[r2SCAN+rVV10] half-Heusler BiLiMg: average volume per atom = 25.6 Å³ per atom
[r2SCAN] MnO6SrTe [P312]: average volume per atom = 13.4 Å³ per atom
[r2SCAN] Ag2BGaSe4 [I-4]: average volume per atom = 22.0 Å³ per atom
[r2SCAN] Cd2MgTe3 [Imm2]: average volume per atom = 34.7 Å³ per atom
[r2SCAN] IrSi2 [Fm-3m]: average volume per atom = 15.2 Å³ per atom
[r2SCAN] Na6ScTa3Si6O24 [P1]: average volume per atom = 12.8 Å³ per atom
[r2SCAN+rVV10] BeGeTe4Tl2 [I-42m]: average volume per atom = 29.5 Å³ per atom
[r2SCAN] C2SiV4 [Cmcm]: average volume per atom = 10.8 Å³ per atom
[r2SCAN] Fe5GaAl2 [I4/mmm]: average volume per atom = 12.5 Å³ per atom
[r2SCAN+rVV10] BrMo3Se3 [R-3]: average volume per atom = 22.1 Å³ per atom
[r2SCAN] RuZn6 [Fm-3m]: average volume per atom = 14.9 Å³ per atom
[r2SCAN] ZnAl2Te4 (zinc aluminum telluride) [I-4]: average volume per atom = 31.1 Å³ per atom